DFT results

- Cu2OSe (P3m1): r2SCAN density of states N(E) averaged over approximately E_F ± 0.4 eV 0.413 states/eV per atom
- HfTiVN3 (P-3m1), P-3m1 ordering, 33% unlike pairs: PW91 density of states N(E) averaged over approximately E_F ± 0.4 eV 0.523 states/eV per atom